r2SCAN gives tetragonal Fe$_4$Ni$_5$Ge$_3$ [P4/mmm] a bulk modulus of 175 GPa.